| Compound | Symmetry | System | Method | Remark | Result | measured |
|---|---|---|---|---|---|---|
| Sn$_4$CuAuPd$_2$ | P-3m1, trigonal | - | PET-MAD-S 1.6 (machine-learned potential) | - | lowest optical phonon at the zone centre (negative if imaginary) 53.94 cm⁻¹ | - |
| Hf2WIrO8 | Cmm2 | neutral Hf vacancy (site 2 of 2), 24-atom cell | r2SCAN+rVV10 | - | density of states within about 0.4 eV of the Fermi level 0.420 states/eV per atom | - |
| AgYLaMg | P4mm, tetragonal | - | HSE06 | - | theoretical band gap 0.00 eV | - |
| Ca2Ta2O7 | Fd-3m | Zn substituting for Ca, 1 in 8 | HSE06 | - | theoretical widest gap near the Fermi level 4.051 eV; theoretical gap between filled and empty levels 4.051 eV | - |
| CuPdMgO$_4$ | Imma, orthorhombic | - | r²SCAN | - | lattice constant a 5.752 Å; lattice constant b 5.963 Å; lattice constant c 9.011 Å | - |
| Ta2W5 | C2/m | - | vdW-DF-cx | - | theoretical band gap 0.00 eV | - |
| SrPd4Ag | F-43m | - | PBEsol | - | density of states within about 0.4 eV of the Fermi level 0.606 states/eV per atom | - |
| SnCoCu$_4$SiS$_7$ | P1, triclinic | - | MS1 | not the ground state | largest spin moment on one atom 2.360 μB | - |
| SnV$_5$ | Cmmm, orthorhombic | - | MACE-MPA-0 (machine-learned potential) | - | elastic Debye temperature 394.3 K | - |
| Sr2SbBr | R-3m | (11-20) surface, 11.9 Å film | HSE06 | - | surface energy 0.56 J/m2 | - |
| In5NAs4 | Imm2 | Hg substituting for In (next to 2 N), 1 in 15 | PBEsol | doubtful: it relaxed to a cell whose proportions differ from the given one's by over 8% | substitution energy 1.14 eV | - |
| indium bismuthide | P-6m2, hexagonal | Ge$_{\mathrm{In}}$, 1-in-18 replacement | r2SCAN+SOC | doubtful | substitution energy 0.66 eV | - |
| scheelite-type cesium pertechnetate (100) surface | I4$_1$/a, tetragonal | 9.0 Å thick film | HSE06 | - | mean distance to the nearest neighbour 1.909 Å; distance between the film's outermost nuclei 8.862 Å; shortest distance between two atoms 1.665 Å | - |
| NiRhCaSi$_2$ (100) surface | I-4m2, tetragonal | 4.0 Å thick film | r²SCAN | - | density of states within about 0.2 eV of the Fermi level 0.514 states/eV per atom | - |
| Mo$_2$Ta$_2$S$_7$Te | P3m1, trigonal | neutral Vac$_{\mathrm{Mo}}$ (site 1 of 2), calculated in a cell of 36 atoms | SCAN+rVV10 | - | density of states within about 0.4 eV of the Fermi level 0.435 states/eV per atom | - |
| Al$_3$Ir$_2$Mn | P4/mmm, tetragonal | - | PBEsol+DMFT | - | largest lasting moment of a d shell in the paramagnet 2.416 μB; largest instantaneous moment of a d shell 2.861 μB | - |
| alpha-mercury sulfide | - | P$_{\mathrm{S}}$, 1-in-12 replacement | r2SCAN+D3(BJ) | - | lattice constant a 4.172 Å; lattice constant c 9.535 Å; mean distance from the doped site to its 2 nearest neighbours 2.405 Å; change in volume per atom -0.320 % | - |
| ThCs$_2$Cl$_6$ | Fm-3m, cubic | Rb$_{\mathrm{Cs}}$, 1-in-8 replacement | MN12-SX | - | theoretical widest gap near the Fermi level 6.207 eV; theoretical gap between filled and empty levels 6.207 eV | - |
| LaSrTeSe | R3m, rhombohedral | neutral Vac$_{\mathrm{Te}}$, calculated in a cell of 28 atoms | r2SCAN+D3(BJ)-ATM | - | density of states within about 0.4 eV of the Fermi level 0.512 states/eV per atom | - |
| Pd$_2$Te$_3$ | R-3, rhombohedral | - | r²SCAN | - | lattice constant a 7.097 Å; lattice constant c 16.87 Å; density 8.065 g/cm³; mean distance to the nearest neighbour 2.719 Å; shortest distance between two atoms 2.711 Å | - |
| PtCo$_3$Rh | - | (11-20) thin film, approximately 8 Å thick, with Ir on the outermost Rh sites | HSE06 | - | work function 4.37 eV | - |
| Sn$_2$CuPd$_6$ | P4$_2$/mnm, tetragonal | - | r²SCAN | - | lattice constant a 8.190 Å; lattice constant c 4.184 Å | - |
| zinc-blende gallium nitride | - | Ag$_{\mathrm{Ga}}$, 1-in-16 replacement | HSE06 | - | theoretical widest gap near the Fermi level 1.615 eV; theoretical gap between filled and empty levels 0.000 eV; net spin moment of the cell 2 μB; largest spin moment on one atom 0.359 μB | undoped GaN (zincblende, F-43m): band gap 3.3 eV (0 K, direct) |
| Mg$_3$CaBa$_2$ | P4/mmm, tetragonal | - | PBEsol | - | density of states within about 0.4 eV of the Fermi level 0.930 states/eV per atom | - |
| Zn$_7$MgS$_4$Se$_4$ | P3m1, trigonal | neutral Vac$_{\mathrm{S}}$ (site 1 of 4), 48-atom supercell, referenced to the pure elements | MACE-MPA-0 (machine-learned potential) | - | formation energy 3.91 eV | - |
| NiPS (100) surface | P2$_1$/c, monoclinic | 11.0 Å thick film | HISS | doubtful: it includes the strain energy of another functional's geometry | surface energy 0.18 J/m2 | - |
| GaNi$_2$P | - | (010) thin film, about 8 Å thick, orientation given in the ordered crystal's axes, with antimony in place of the outermost phosphorus | PBEsol | - | work function 4.60 eV | - |
| NiLaGe (11-20) surface | P6$_3$/mmc, hexagonal | 8.2 Å thick film | HISS | - | theoretical band gap 0.00 eV | - |
| RuRb$_2$Cl$_4$Br$_2$ (100) surface | I4/mmm, tetragonal | 3.6 Å thick film | r2SCAN+SOC | - | largest spin moment on one atom 1.565 μB; largest orbital moment on one atom, in size 0.109 μB | - |
| Ba3ZnNi2O6 | C2 | - | r²SCAN | - | bulk modulus 93 GPa | - |
| MgSn2ZnO4 | Pm | N substituting for O (site 1 of 4), 1 in 16 | r2SCAN+D3(BJ) | - | net spin moment of the cell 1 μB; largest spin moment on one atom 0.283 μB | - |
| ordered YAs$_{0.25}$Sb$_{0.75}$ | Cmmm, orthorhombic | Sn$_{\mathrm{As}}$, 1-in-4 replacement | PET-OMAD-S (machine-learned potential) | - | substitution energy 1.89 eV | - |